Formula; Symmetry; System; Functional; 50% thermal conductivity accumulation frequency at 100 nm grain size [1/cm]; 90% thermal conductivity accumulation frequency at 100 nm grain size [1/cm]
KBr; Pm-3m; at 300 K; r2SCAN+rVV10; 62; 93
ZrTeO5; C2/c; at 600 K; r²SCAN; 109; 297
ZnNiMnF6; P-31c; at 300 K; r2SCAN+U; 76; 186
YScN2; R-3m; at 300 K; r²SCAN; 160; 372
CmCl3; P63/m; at 600 K; r²SCAN; 41; 173
Cs2CaEuBi2; P-4m2; at 300 K; r2SCAN+rVV10; 26; 69
Al3CrS6; R3; at 600 K; r²SCAN; 96; 240
Sr2Cu3O4Cl2; I4/mmm; at 300 K; r²SCAN; 73; 294
MgGaAlTe3Se; P1; at 600 K; r2SCAN+rVV10; 39; 81
CuRhGeS4; Imma; at 300 K; r²SCAN; 74; 161
Nd2Cu(SO4)2(TeO3)2; P-1; at 600 K; r²SCAN; 46; 418
Ca3Cu2Zn2P4; P-3m1; at 600 K; r²SCAN; 80; 142
Cd3SeS2; Fdd2; at 300 K; r2SCAN+rVV10; 34; 94
Ba2LaFeO6; Fm-3m; at 600 K; r2SCAN+U; 113; 388
ordered InSb0.5P0.5; I-42d; at 300 K; r2SCAN+rVV10; 54; 124
orthorhombic perovskite yttrium orthocobaltite; -; at 600 K; r2SCAN+U; 99; 315